Calculated properties

When Ti2Hf4CN5 (P-3m1, trigonal) is calculated with r2SCAN, the volume per atom is 11 A^3/atom.